Computed values

Q: What does G0W0@ωB97X-D3(BJ)//ωB97X-D3(BJ) give for gaseous SiHClI (name: chloroiodosilyl radical) (remark: not checked against measurements)?
A: The binding energy of the occupied level numbered 7 from the HOMO, degenerate sets counted once is 13.1 eV, the binding energy of the occupied level numbered 8 from the HOMO, degenerate sets counted once is 13.3 eV, the binding energy of the occupied level numbered 9 from the HOMO, degenerate sets counted once is 13.9 eV, the binding energy of the occupied level numbered 10 from the HOMO, degenerate sets counted once is 14.2 eV, the binding energy of the occupied level numbered 11 from the HOMO, degenerate sets counted once is 17.1 eV and the binding energy of the occupied level numbered 12 from the HOMO, degenerate sets counted once is 17.6 eV.

Task: estimate the G0W0@ωB97X-D3(BJ)//ωB97X-D3(BJ) result for gaseous BMe2(NMe3) (name: dimethyl(trimethylamine)boron) (remark: not checked against measurements).
Answer: binding energy of the occupied level numbered 7 from the HOMO, degenerate sets counted once 13.3 eV, binding energy of the occupied level numbered 8 from the HOMO, degenerate sets counted once 13.8 eV, binding energy of the occupied level numbered 9 from the HOMO, degenerate sets counted once 14.1 eV, binding energy of the occupied level numbered 10 from the HOMO, degenerate sets counted once 14.3 eV, binding energy of the occupied level numbered 11 from the HOMO, degenerate sets counted once 15.1 eV and binding energy of the occupied level numbered 12 from the HOMO, degenerate sets counted once 16.9 eV

Q: What does G0W0@ωB97X-D3(BJ)//ωB97X-D3(BJ) give for gaseous VOCl (name: chlorooxovanadium) (remark: not checked against measurements)?
A: The binding energy of the occupied level numbered 7 from the HOMO, degenerate sets counted once is 13.5 eV, the binding energy of the occupied level numbered 8 from the HOMO, degenerate sets counted once is 23.9 eV and the binding energy of the occupied level numbered 9 from the HOMO, degenerate sets counted once is 28.0 eV.

Q: What does G0W0@ωB97X-D3(BJ)//ωB97X-D3(BJ) give for gaseous Ni(dmap) (name: (1-dimethylamino-2-propoxo)nickel) (remark: not checked against measurements)?
A: The binding energy of the occupied level numbered 7 from the HOMO, degenerate sets counted once is 8.1 eV, the binding energy of the occupied level numbered 8 from the HOMO, degenerate sets counted once is 8.5 eV, the binding energy of the occupied level numbered 9 from the HOMO, degenerate sets counted once is 8.7 eV, the binding energy of the occupied level numbered 10 from the HOMO, degenerate sets counted once is 8.8 eV, the binding energy of the occupied level numbered 11 from the HOMO, degenerate sets counted once is 9.0 eV and the binding energy of the occupied level numbered 12 from the HOMO, degenerate sets counted once is 9.7 eV.

Task: estimate the G0W0@ωB97X-D3(BJ)//ωB97X-D3(BJ) result for gaseous GeF(NH2)2 (name: diamidofluorogermanium) (remark: not checked against measurements).
Answer: binding energy of the occupied level numbered 7 from the HOMO, degenerate sets counted once 14.5 eV, binding energy of the occupied level numbered 8 from the HOMO, degenerate sets counted once 14.7 eV, binding energy of the occupied level numbered 9 from the HOMO, degenerate sets counted once 14.8 eV, binding energy of the occupied level numbered 10 from the HOMO, degenerate sets counted once 15.1 eV, binding energy of the occupied level numbered 11 from the HOMO, degenerate sets counted once 16.9 eV and binding energy of the occupied level numbered 12 from the HOMO, degenerate sets counted once 17.2 eV

Q: What does G0W0@ωB97X-D3(BJ)//ωB97X-D3(BJ) give for gaseous SnH2Br (name: bromodihydridotin) (remark: not checked against measurements)?
A: The binding energy of the occupied level numbered 7 from the HOMO, degenerate sets counted once is 12.3 eV, the binding energy of the occupied level numbered 8 from the HOMO, degenerate sets counted once is 12.7 eV, the binding energy of the occupied level numbered 9 from the HOMO, degenerate sets counted once is 16.4 eV, the binding energy of the occupied level numbered 10 from the HOMO, degenerate sets counted once is 17.0 eV and the binding energy of the occupied level numbered 11 from the HOMO, degenerate sets counted once is 23.8 eV.

Task: estimate the G0W0@ωB97X-D3(BJ)//ωB97X-D3(BJ) result for gaseous BMe2F (name: fluorodimethylborane).
Answer: binding energy of the occupied level numbered 7 from the HOMO, degenerate sets counted once 18.5 eV

Task: estimate the G0W0@ωB97X-D3(BJ)//ωB97X-D3(BJ) result for gaseous SiH3(NEtMe) (name: (ethylmethylamino)silane).
Answer: binding energy of the occupied level numbered 7 from the HOMO, degenerate sets counted once 15.1 eV, binding energy of the occupied level numbered 8 from the HOMO, degenerate sets counted once 15.9 eV, binding energy of the occupied level numbered 9 from the HOMO, degenerate sets counted once 16.0 eV and binding energy of the occupied level numbered 10 from the HOMO, degenerate sets counted once 17.9 eV